DFT results

Calculations on Cs2CuBi (Cmcm) with DFT-HSE06 yield a computed smallest direct band-gap energy E_g,dir of 1.48 eV.

With r2SCAN+rVV10, we obtain for NaTl4Te2I (I4/mcm) a computed smallest direct band-gap energy E_g,dir of 0.65 eV.

With DFT-HSE06, we obtain for Cd3Sb2 (P42/nmc) a computed smallest direct band-gap energy E_g,dir of 0.22 eV.

With r2SCAN0, we obtain for K3Sm(PO4)2 (P21/m) (remark: 4f levels left out) a computed smallest direct band-gap energy E_g,dir of 8.10 eV.

With r2SCAN+U, we obtain for CrF3 (chromium(III) fluoride) (I4132) a computed smallest direct band-gap energy E_g,dir of 3.66 eV.

Calculations on BaCd(CO3)2 (R-3) with r2SCANh yield a computed smallest direct band-gap energy E_g,dir of 5.42 eV, a theoretical density of 4.45 g/cm3 and a signed distance to the hull of all other phases (positive above) of 30 meV per atom.

With DFT-HSE06, we obtain for Cs2O2 (Immm) a computed smallest direct band-gap energy E_g,dir of 3.29 eV.

Calculations on TlCaI3 (Pm-3m) with DFT-HSE06 yield a computed smallest direct band-gap energy E_g,dir of 3.76 eV.